Simulation summary

compound; symmetry; method; remark; result
Ga2InAu2; P6_3/mmc; r2SCAN with spin–orbit coupling + Boltzmann transport; the same calculation in r2SCAN missed its lab check; "electrical resistivity due to phonon scattering at 295 K, current along a 10.2 μΩ·cm; electron-phonon resistivity at 295 K along [001] 26.0 μΩ·cm; ρ_ph,avg at 295 K (average over directions) 12.8 μΩ·cm"
ZrSi2; Cmcm; PBEsol + Boltzmann transport; the same calculation in r2SCAN missed its lab check; "electrical resistivity due to phonon scattering at 295 K, current along a 13.4 μΩ·cm; b-axis phonon-limited resistivity at 295 K 30.8 μΩ·cm; electron-phonon resistivity at 295 K along [001] 11.3 μΩ·cm; ρ_ph,avg at 295 K (average over directions) 15.3 μΩ·cm"